## rocksalt yttrium antimonide
B3LYP results
isotropic modulus of rigidity: 40.0 GPa
isotropic Young's modulus: 98.1 GPa
effective isotropic Poisson ratio: 0.224
C11: 135 GPa
C12: 21.2 GPa
C13: 21.2 GPa

## alpha-phosphorus sesquisulfide in Pnma
BEEF-vdW results
theoretical smallest direct gap: 2.84 eV